First-principles data

Compound	Space group	Case	Method	Work function [eV]
hexagonal zirconium tin silicide Zr5Sn3Si	#193	(21-30) surface plane	DFT (r2SCAN)	4.14
Hf3Ge2	P4/mbm	(221) surface	DFT (PBEsol)	4.07
Ta2Si	I4/mcm	(111) surface	DFT (r2SCAN)	4.12
tetragonal Nb-Mo-Ru compound Nb3Mo2Ru	#123	(001) surface plane	DFT (r2SCAN)	3.34
orthorhombic palladium monosilicide	-	(012) surface plane	DFT (r2SCAN)	4.65
Y3AlO	Pm-3m	(110) surface	r²SCAN+rVV10	2.85
Ba2AgGa7	P-4m2	(112) surface	DFT (r2SCAN)	3.45
cubic Gd-Mg-Ni compound GdMgNi4	#216	(100) surface plane	DFT (r2SCAN)	4.01
tetragonal palladium tin arsenide Pd8Sn2As	#123	(113) surface plane	DFT (r2SCAN)	4.73
hexagonal Zr-Ti compound ZrTi2	#191	(11-21) surface plane	DFT (r2SCAN)	3.40
monoclinic niobium telluride Nb2Te	#12	(001) surface plane	r²SCAN+D4	3.99
triclinic Pd-Cu compound Pd2Cu13	#2	(-211) surface plane	DFT (r2SCAN)	4.83
cubic ZrAs (zirconium monoarsenide)	#225	(100) surface plane	r²SCAN+rVV10	3.81
B35 CoSn	-	(20-21) surface plane	DFT (r2SCAN)	4.41
Y5Sb3	P63/mcm	(11-22) surface	DFT (PBEsol)	3.25
cubic Y-Pd-In compound Y2PdIn	#225	(110) surface plane	DFT (r2SCAN)	3.47
Zr2Nb3Re	R-3m	(10-17) surface	DFT (r2SCAN)	3.59
trigonal Na-Ag-In compound Na2Ag4In3	#164	(10-13) surface plane	DFT (r2SCAN)	3.52
tetragonal Pb-Bi compound Pb5Bi3	#140	(001) surface plane	r²SCAN+rVV10	3.91
triclinic Li-Cu compound Li3Cu8	#2	(1-10) surface plane	DFT (r2SCAN)	2.98
monoclinic STa6	-	(110) surface plane	DFT (r2SCAN)	4.02
cubic Y-Ta-Ru compound YTaRu2	#225	(110) surface plane	DFT (r2SCAN)	3.77
orthorhombic W-Rh compound WRh	#51	(001) surface plane	DFT (r2SCAN)	4.89
half-Heusler NiSbYb	-	(100) surface plane	r²SCAN+rVV10	3.79